## Ca2Rh4SnGe3 [P-4m2]
r2SCAN meta-GGA results
plasma energy ħω_p: 3.66 eV
rms Fermi velocity ⟨v_F²⟩^(1/2): 4.68 ×10⁵ m/s
figure of merit ρ_0λ: 18.4 ×10⁻¹⁶ Ω m²
smallest intraband plasma frequency: 2.36 eV
largest principal plasma frequency: 4.16 eV
ρλ product along the best axis: 14.1 ×10⁻¹⁶ Ω m²

## Ba2 Pt1 Zn2 [C2/m, No. 12]
r2SCAN meta-GGA results
5p-projected electron count per Ba site in the occupied bands: 6.0
occupied Ba 5p band centre relative to E_F: -14.07 eV
5d-projected electron count per Pt site in the occupied bands: 9.5
occupied Pt 5d band centre relative to E_F: -2.98 eV
3d-projected electron count per Zn site in the occupied bands: 10
occupied Zn 3d band centre relative to E_F: -7.45 eV

## C₂H₇CeO₈S [P-1, No. 2]
HSE06 hybrid DFT results
calculated energy band gap: 4.5 eV

## Ba8 Bi4 O17 [Cm, No. 8]
r2SCAN meta-GGA results
electron effective mass at 5° from the c axis: 0.77 m_e
electron effective mass along b: 3.3 m_e
electron effective mass m* along a direction tilted 5° from the reciprocal axis a*: 7.7 m_e